Calculated properties

## Cu₅Ge₂Se₇ (No. 5)
r²SCAN results
average Cu Bader charge: 0.45 e
average Ge Bader charge: 0.93 e
average Se Bader charge: -0.58 e

## ZnIr₂Ta (No. 47)
r²SCAN results
average Ta Bader charge: 1.61 e
average Ir Bader charge: -1.04 e
average Zn Bader charge: 0.48 e

## Pb₃TeSe₂ (No. 15)
r2SCAN+rVV10 results
average Pb Bader charge: 0.88 e
average Te Bader charge: -0.77 e
average Se Bader charge: -0.94 e

## BeRb₂Se₂ (No. 72)
r2SCAN+rVV10 results
average Rb Bader charge: 0.78 e
average Be Bader charge: 1.62 e
average Se Bader charge: -1.59 e

## EuKS₂ (No. 166)
r2SCAN+rVV10 results
average K Bader charge: 0.80 e
average Eu Bader charge: 1.77 e
average S Bader charge: -1.29 e

## Zr₄SiSb₇ (No. 6)
r²SCAN results
average Zr Bader charge: 1.46 e
average Si Bader charge: -0.57 e
average Sb Bader charge: -0.75 e

## CuSc6Se3S2 (C2/m)
r²SCAN results
average Cu Bader charge: -2.09 e
average Sc Bader charge: 1.60 e
average Se Bader charge: -1.46 e
average S Bader charge: -1.58 e

## GaMn₄GeC₂ (No. 187)
r²SCAN results
average Mn Bader charge: 0.86 e
average Ga Bader charge: -0.28 e
average Ge Bader charge: -0.45 e
average C Bader charge: -1.36 e

## CuGaSn (R-3m)
r²SCAN results
average Cu Bader charge: -0.38 e
average Ga Bader charge: 0.19 e
average Sn Bader charge: 0.19 e

## cubic Sc₂O₃ (No. 206)
r²SCAN results
average Sc Bader charge: 2.09 e
average O Bader charge: -1.40 e

## Pt₇ScCa₂As₃ (No. 119)
r²SCAN results
average Ca Bader charge: 1.46 e
average Sc Bader charge: 1.75 e
average Pt Bader charge: -0.64 e
average As Bader charge: -0.06 e

## TiCu2Zn (Fm-3m)
r²SCAN results
average Ti Bader charge: 1.38 e
average Cu Bader charge: -0.64 e
average Zn Bader charge: -0.09 e

## NbTa₄Ti₂ (No. 2)
r²SCAN results
average Ti Bader charge: 0.89 e
average Ta Bader charge: -0.40 e
average Nb Bader charge: -0.17 e

## W₃Ta (No. 65)
r²SCAN results
average Ta Bader charge: 0.48 e
average W Bader charge: -0.16 e

## PuAlSrO₆ (No. 163)
r2SCAN+U results
average Sr Bader charge: 1.71 e
average Al Bader charge: 2.59 e
average Pu Bader charge: 2.75 e
average O Bader charge: -1.18 e

## La₅SbS₄ (No. 139)
r2SCAN+rVV10 results
average La Bader charge: 1.57 e
average Sb Bader charge: -1.61 e
average S Bader charge: -1.57 e